First-principles data

Task: estimate the hybrid DFT (HSE06) result for a neutral Y interstitial in Ca4Y3ScTe8 (space group R-3m) (32-atom cell, from the pure elements) (remark: doubtful: it includes the strain energy of another functional's geometry).
Answer: energy of formation 2.78 eV

Task: estimate the r2SCAN+D3(BJ)+SOC result for neutral V_N (site 4 of 5) in Hf₈CN₇ (space group P2/m, monoclinic) (32-atom supercell, elemental reference states) (remark: doubtful: it includes the strain energy of another functional's geometry).
Answer: energy of formation 3.77 eV

Q: What does r2SCAN+SOC give for neutral Cᵢ in HfNbN₂ (space group P-6m2, hexagonal) (48-atom supercell, elemental reference states) (remark: doubtful: it includes the strain energy of another functional's geometry)?
A: The energy of formation is 4.86 eV.

Task: estimate the BLYP result for neutral Luᵢ in La₂YLuO₆ (space group R3, rhombohedral) (30-atom supercell, elemental reference states) (remark: doubtful: it includes the strain energy of another functional's geometry).
Answer: energy of formation 4.12 eV

Task: estimate the DFT (PBEsol) result for a neutral N vacancy (site 4 of 4) in Ti4Nb3N7 (space group C2/m) (42-atom cell, from the pure elements).
Answer: energy of formation 2.42 eV

Q: What does PET-OMat-S (machine-learned potential) give for neutral V_Ga (next to 2 P and 2 Sb) in InGa₂P₂Sb (space group Cm, monoclinic) (36-atom supercell, elemental reference states)?
A: The energy of formation is 2.43 eV.

Task: estimate the DFT (PBEsol) result for neutral Siᵢ in SnSi₂As₄ (space group P-42m, tetragonal) (28-atom supercell, elemental reference states).
Answer: energy of formation 1.82 eV

Q: What does DFT (PBEsol) give for a neutral Lu interstitial in Lu2O2Se (space group P63/mmc) (30-atom cell, from the pure elements)?
A: The energy of formation is 4.75 eV.